{"compound": "Ni₄SnSiO₈", "space_group": "F-43m", "method": "PBEsol+U", "largest atomic spin magnetic moment [μ_B]": 1.732}
{"compound": "Mg₃Pt₃Al₂", "space_group": "P6₃/mcm", "system": "neutral interstitial platinum (Ptᵢ), calculated in a cell of 32 atoms", "method": "PBEsol", "density of states within about 0.4 eV of the Fermi energy [states/eV per atom]": 0.355}
{"compound": "β1-trinickel silicide", "system": "lithium replacing nickel (Li(Ni)), substituted fraction x = 1/24", "method": "HSEsol", "density of states within about 0.4 eV of the Fermi energy [states/eV per atom]": 0.256}
{"compound": "Sc₃Ir₂Co", "space_group": "P-3m1", "system": "neutral vacancy on the iridium sublattice (V(Ir)) (site 2 of 3), calculated in a cell of 36 atoms", "method": "r²SCAN", "average outward breathing displacement of the defect's nearest neighbours [Å]": -0.037, "max. displacement of host atoms [Å]": 0.040}
{"compound": "Ta2Co2AlSb", "space_group": "I-42d", "system": "(110) surface, 10.2 Å film", "method": "HSE06", "E_vac − E_VBM [eV]": 4.4}
{"compound": "platinum", "space_group": "Fm-3m", "system": "lead substitutional (Pb(Pt)), substituted fraction x = 1/27", "method": "r2SCAN+rVV10", "remark": "doubtful", "ΔE_sub [eV]": 0.0}
{"compound": "Ir3Co5", "space_group": "I4/mmm", "system": "neutral Ir-on-Co antisite (next to 6 Co and 6 Ir), 32-atom cell, Ir-rich", "method": "PBEsol", "energy of formation [eV]": 0.2}
{"compound": "RhPtGe", "space_group": "F-43m", "system": "(110) face, 4.1 Å thick", "method": "r2SCAN+SOC", "E_vac − EF [eV]": 5.1}